DFT results

rhombohedral Ca₃GeSe₃S (space group R3m, no. 160) by r²SCAN+rVV10 => mean atomic volume 24.8 Å³ per atom
monoclinic copper indium sulfide Cu₂InS₃ (space group Cc, no. 9) by r²SCAN => formation energy -0.53 eV per atom
orthorhombic intermetallic Sc₂WAl₃ (space group Cmcm, no. 63) by r²SCAN => G 78 GPa, Young's modulus 193 GPa
LiZn3InS5 (space group P1) by r²SCAN => theoretical minimum direct band gap 2.31 eV, theoretical band gap in the presence of spin-orbit coupling 2.29 eV
monoclinic Ta₇Se₂S (space group Cm, no. 8) by r²SCAN+rVV10 => mean atomic volume 18.1 Å³ per atom
hexagonal osmium boride Os₃B₄(10-10) surface (space group P6₃/mmc, no. 194) by r²SCAN => γ_surf 2.88 J/m²
triclinic strontium pyrovanadate(100) surface by r²SCAN => γ_surf 0.50 J/m²
rhombohedral nickel aluminum sulfide Ni₃Al₅S (space group R-3m, no. 166) by r²SCAN => ρ 4.19 g/cm³, energy relative to the most stable decomposition products 121 meV per atom, energy of cohesion 4.51 eV per atom, density of states at the Fermi level 0.35 per eV per atom
GaS2 (space group Pmm2) by optB86b-vdW => formation energy -0.42 eV per atom
Ba6Ca6Mg(CO3)13 (space group R3) by r²SCAN => mean atomic volume 12.9 Å³ per atom
orthorhombic cobalt tantalum telluride Co₂TaTe₂ (space group Pnma, no. 62) by r²SCAN+rVV10 => formation energy -0.25 eV per atom
orthorhombic hafnium tantalum niobium carbide Hf₂TaNbC₄ (space group Imma, no. 74) by r²SCAN => G 215 GPa, Young's modulus 516 GPa